First-principles data

According to a collision-limit estimate on ωB97M-V//PBE0-D3(BJ) with Lindemann falloff, the gas-phase reaction Hdmap → CH3NCH2CH(CH3)OH + CH3 (Hdmap: 1-dimethylamino-2-propanol) (remark: not checked against measurements) has a decadic logarithm of the maximum rate coefficient in s⁻¹ at 300 °C in 100 Pa of N₂ of -10.0.

At the a collision-limit estimate on ωB97M-V//PBE0-D3(BJ) with Lindemann falloff level, the gas-phase reaction Al(C2H5)Br2 → Al(CH2)Br2 + CH3 (remark: not checked against measurements) shows a decadic logarithm of the maximum rate coefficient in s⁻¹ at 300 °C in 100 Pa of N₂ of -13.3.

According to a collision-limit estimate on r2SCAN-D4//PBE0-D3(BJ) with Lindemann falloff, the gas-phase reaction CH3CH2OH → CH3CHOH + H (remark: not checked against measurements) has a decadic logarithm of the maximum rate coefficient in s⁻¹ at 300 °C in 100 Pa of N₂ of -16.5.

According to a collision-limit estimate on ωB97M-V//PBE0-D3(BJ) with Lindemann falloff, the gas-phase reaction F2 → 2 F (remark: not checked against measurements) has a decadic logarithm of the maximum rate coefficient in s⁻¹ at 300 °C in 100 Pa of N₂ of -6.4.

According to a collision-limit estimate on CCSD(T)//PBE0-D3(BJ) with Lindemann falloff, the gas-phase reaction AlBr2I → AlBr2 + I (remark: not checked against measurements) has a decadic logarithm of the maximum rate coefficient in s⁻¹ at 300 °C in 100 Pa of N₂ of -16.6.

At the a collision-limit estimate on ωB97M(2)//PBE0-D3(BJ) with Lindemann falloff level, the gas-phase reaction WOF → WO + F (remark: not checked against measurements; spin-orbit coupling is treated only roughly; a ground state's spin is unsure) shows a decadic logarithm of the maximum rate coefficient in s⁻¹ at 300 °C in 100 Pa of N₂ of -41.5.

At the a collision-limit estimate on r2SCAN-D4//PBE0-D3(BJ) with Lindemann falloff level, the gas-phase reaction SiH2I2 → SiHI2 + H (remark: not checked against measurements) shows a decadic logarithm of the maximum rate coefficient in s⁻¹ at 300 °C in 100 Pa of N₂ of -16.4.

At the a collision-limit estimate on PBE0-D3(BJ) with Lindemann falloff level, the gas-phase reaction NbBr5 → NbBr4 + Br (remark: not checked against measurements) shows a decadic logarithm of the maximum rate coefficient in s⁻¹ at 300 °C in 100 Pa of N₂ of -2.6.

According to a collision-limit estimate on ωB97M(2)//PBE0-D3(BJ) with Lindemann falloff, the gas-phase reaction CH2CHI → CH2CH + I (remark: not checked against measurements) has a decadic logarithm of the maximum rate coefficient in s⁻¹ at 300 °C in 100 Pa of N₂ of -10.6.

According to a collision-limit estimate on ωB97M(2)//PBE0-D3(BJ) with Lindemann falloff, the gas-phase reaction TaH3Cp2 → TaH2Cp2 + H (remark: not checked against measurements) has a decadic logarithm of the maximum rate coefficient in s⁻¹ at 300 °C in 100 Pa of N₂ of -7.8.

At the a collision-limit estimate on CCSD(T)//PBE0-D3(BJ) with Lindemann falloff level, the gas-phase reaction CH2CHCHCO → CH2CHCH + CO (remark: not checked against measurements; a large T1 diagnostic; a species has a lower, rearranged form; the products need a change of spin) shows a decadic logarithm of the maximum rate coefficient in s⁻¹ at 300 °C in 100 Pa of N₂ of -6.7.

According to a collision-limit estimate on ωB97M-V//PBE0-D3(BJ) with Lindemann falloff, the gas-phase reaction POF3 → PF3 + O (remark: not checked against measurements; the products need a change of spin) has a decadic logarithm of the maximum rate coefficient in s⁻¹ at 300 °C in 100 Pa of N₂ of -31.9.

According to a collision-limit estimate on CCSD(T)//PBE0-D3(BJ) with Lindemann falloff, the gas-phase reaction SiCl3OCH(CH3)2 → SiCl3OCHCH3 + CH3 (remark: not checked against measurements) has a decadic logarithm of the maximum rate coefficient in s⁻¹ at 300 °C in 100 Pa of N₂ of -14.1.

At the a collision-limit estimate on PBE0-D3(BJ) with Lindemann falloff level, the gas-phase reaction Ta(CH3O)5 → TaO(CH3O)4 + CH3 (remark: not checked against measurements) shows a decadic logarithm of the maximum rate coefficient in s⁻¹ at 300 °C in 100 Pa of N₂ of -13.6.

According to a collision-limit estimate on CCSD(T)//PBE0-D3(BJ) with Lindemann falloff, the gas-phase reaction PtI2 → PtI + I (remark: not checked against measurements; a large T1 diagnostic; the program warned about an electronic state; spin-orbit coupling is treated only roughly) has a decadic logarithm of the maximum rate coefficient in s⁻¹ at 300 °C in 100 Pa of N₂ of -9.3.

According to a collision-limit estimate on ωB97M(2)//PBE0-D3(BJ) with Lindemann falloff, the gas-phase reaction CH3CH(CH3)CH3 → CH3C(CH3)CH3 + H (remark: not checked against measurements) has a decadic logarithm of the maximum rate coefficient in s⁻¹ at 300 °C in 100 Pa of N₂ of -19.3.

According to a collision-limit estimate on PBE0-D3(BJ) with Lindemann falloff, the gas-phase reaction AlH(CH3)I → AlH(CH3) + I (remark: not checked against measurements) has a decadic logarithm of the maximum rate coefficient in s⁻¹ at 300 °C in 100 Pa of N₂ of -15.9.

At the a collision-limit estimate on CCSD(T)//PBE0-D3(BJ) with Lindemann falloff level, the gas-phase reaction Al(CH3O)Cl2 → Al(HCHO)Cl2 + H (remark: not checked against measurements) shows a decadic logarithm of the maximum rate coefficient in s⁻¹ at 300 °C in 100 Pa of N₂ of -19.1.

At the a collision-limit estimate on PBE0-D3(BJ) with Lindemann falloff level, the gas-phase reaction WCl3 → WCl2 + Cl (remark: not checked against measurements; a ground state's spin is unsure) shows a decadic logarithm of the maximum rate coefficient in s⁻¹ at 300 °C in 100 Pa of N₂ of -25.0.

At the a collision-limit estimate on r2SCAN-D4//PBE0-D3(BJ) with Lindemann falloff level, the gas-phase reaction Ru(CH2CHCHCH2)(CO)3 → Ru(CH2CHCHCH2)(CO)2 + CO (remark: not checked against measurements) shows a decadic logarithm of the maximum rate coefficient in s⁻¹ at 300 °C in 100 Pa of N₂ of 1.8.

According to a collision-limit estimate on CCSD(T)//PBE0-D3(BJ) with Lindemann falloff, the gas-phase reaction Al(Me-amd)I2 → AlI2 + Me-amd (Me-amd: N,N'-dimethylacetamidinate) (remark: not checked against measurements; the program warned about an electronic state) has a decadic logarithm of the maximum rate coefficient in s⁻¹ at 300 °C in 100 Pa of N₂ of -27.6.

At the a collision-limit estimate on ωB97M(2)//PBE0-D3(BJ) with Lindemann falloff level, the gas-phase reaction Al(CH3CH(CH2)CH3)2(hfac) → Al(CH3CH(CH2)CH3)(CH3CHCH2)(hfac) + CH3 (hfac: hexafluoroacetylacetonate) (remark: not checked against measurements) shows a decadic logarithm of the maximum rate coefficient in s⁻¹ at 300 °C in 100 Pa of N₂ of -5.8.

According to a collision-limit estimate on ωB97M-V//PBE0-D3(BJ) with Lindemann falloff, the gas-phase reaction Al(CH2CHCH2)Cl2 → Al(CH2CHCH2)Cl + Cl (remark: not checked against measurements) has a decadic logarithm of the maximum rate coefficient in s⁻¹ at 300 °C in 100 Pa of N₂ of -28.4.

According to a collision-limit estimate on ωB97M-V//PBE0-D3(BJ) with Lindemann falloff, the gas-phase reaction MoO2 → MoO + O (remark: not checked against measurements) has a decadic logarithm of the maximum rate coefficient in s⁻¹ at 300 °C in 100 Pa of N₂ of -45.7.

At the a collision-limit estimate on ωB97M(2)//PBE0-D3(BJ) with Lindemann falloff level, the gas-phase reaction Al(CH3CH(CH2)CH3)F2 → Al(CH3CHCH2)F2 + CH3 (remark: not checked against measurements) shows a decadic logarithm of the maximum rate coefficient in s⁻¹ at 300 °C in 100 Pa of N₂ of -12.2.

At the a collision-limit estimate on r2SCAN-D4//PBE0-D3(BJ) with Lindemann falloff level, the gas-phase reaction SiI3N(CH3)2 → SiI2N(CH3)2 + I (remark: not checked against measurements) shows a decadic logarithm of the maximum rate coefficient in s⁻¹ at 300 °C in 100 Pa of N₂ of -6.9.

At the a collision-limit estimate on PBE0-D3(BJ) with Lindemann falloff level, the gas-phase reaction cyclo[CH(CH3)CH2CH2CH2CH2CH2] → cyclo[C(CH3)CH2CH2CH2CH2CH2] + H (remark: not checked against measurements) shows a decadic logarithm of the maximum rate coefficient in s⁻¹ at 300 °C in 100 Pa of N₂ of -17.6.

At the a collision-limit estimate on r2SCAN-D4//PBE0-D3(BJ) with Lindemann falloff level, the gas-phase reaction Al(CH3CH(CH2)CH3)2Cp → Al(CH3CH(CH2)CH3)Cp + CH3CH(CH2)CH3 (remark: not checked against measurements) shows a decadic logarithm of the maximum rate coefficient in s⁻¹ at 300 °C in 100 Pa of N₂ of -4.9.

According to a collision-limit estimate on PBE0-D3(BJ) with Lindemann falloff, the gas-phase reaction CH3C(CH2)OH → CH3C(CH2)O + H (remark: not checked against measurements) has a decadic logarithm of the maximum rate coefficient in s⁻¹ at 300 °C in 100 Pa of N₂ of -13.8.

At the a collision-limit estimate on ωB97M(2)//PBE0-D3(BJ) with Lindemann falloff level, the gas-phase reaction SiCl2 → SiCl + Cl (remark: not checked against measurements) shows a decadic logarithm of the maximum rate coefficient in s⁻¹ at 300 °C in 100 Pa of N₂ of -29.5.

At the a collision-limit estimate on ωB97M-V//PBE0-D3(BJ) with Lindemann falloff level, the gas-phase reaction NH3 → NH2 + H (remark: not checked against measurements) shows a decadic logarithm of the maximum rate coefficient in s⁻¹ at 300 °C in 100 Pa of N₂ of -29.6.

According to a collision-limit estimate on PBE0-D3(BJ) with Lindemann falloff, the gas-phase reaction Al(Me-amd)(C2H5)2 → Al(Me-amd)(C2H5) + C2H5 (Me-amd: N,N'-dimethylacetamidinate) (remark: not checked against measurements) has a decadic logarithm of the maximum rate coefficient in s⁻¹ at 300 °C in 100 Pa of N₂ of -8.6.